DFT results

At the r2SCAN level, Y4Ni11In20 in C2/m shows a permittivity at 633 nm (ε1) of 0.14 and a permittivity at 633 nm (ε2) of 21.
At the r2SCAN+U level, Mg30CoTiO32 in P4/mmm shows a distance to the next valence band of its spin of 0.08 eV and a distance to the valence top of the other spin of 0.56 eV.
At the r2SCAN+U+rVV10 level, CsCaCo2Cl8 in P-1 shows a mean Bader basin volume (Cs) of 36.6 Å³, a mean Bader basin volume (Ca) of 13.2 Å³, a mean Bader basin volume (Co) of 12.1 Å³ and a mean Bader basin volume (Cl) of 31.5 Å³.
According to r2SCAN+rVV10 shifted to the HSE06 gap, C6H12N4O6 in P2_1/c has an onset of direct absorption at 1 per μm of 3.93 eV, a calculated onset above band gap of 0.00 eV, an onset of direct absorption at 10 per μm of 4.54 eV, a direct absorption at 589 nm of 0.00 per μm and an efficiency of an ideal solar cell 0.5 μm thick by direct absorption of 0.1 %.
At the r2SCAN+U+rVV10 level, TlAg2MnCl6 in P1 shows a formation energy of -0.98 eV per atom.
According to r2SCAN, MgV2Ir3 in P4/mmm (remark: metallic, and in good metals electrons carry most of the heat) has a bulk over shear modulus of 1.85, a longitudinal sound speed of 5.19 km/s, a transverse sound speed of 2.91 km/s, a mean sound speed of 3.24 km/s, a Debye temperature of 398 K and a minimum lattice thermal conductivity of 1.0 W/(m K).
At the r2SCAN+rVV10 level, C8H12CdCl2N6O6 in P-1 shows a mean electron effective mass of 31.00 electron masses.
At the r2SCAN+rVV10 level, Ba6Pb2NF in Fm-3m shows a colour CIELAB (L*) of 70, a colour CIELAB (a*) of 0.00, a colour CIELAB (b*) of 4 and a colour CIELAB (C*) of 4.
According to r2SCAN, Pd3Pt5 in R-3m has a nearest neighbours (Pd–Pd) of 2.77 Å, a nearest neighbours (Pd–Pt) of 2.77 Å and a nearest neighbours (Pt–Pt) of 2.77 Å.
At the r2SCAN level, Na2TlNpS4 in P2/m shows a calculated band gap of 0.19 eV.
According to r2SCAN+rVV10, Rb2Pd3Se4 in Fddd has a mean Bader basin volume (Rb) of 27.8 Å³, a mean Bader basin volume (Pd) of 20.3 Å³ and a mean Bader basin volume (Se) of 29.9 Å³.
At the r2SCAN level, Tl4UO2(CO3)3 in C2/c shows a nearest neighbours (C–O) of 1.25 Å, a nearest neighbours (U–O) of 1.82 Å and a nearest neighbours (Tl–O) of 2.78 Å.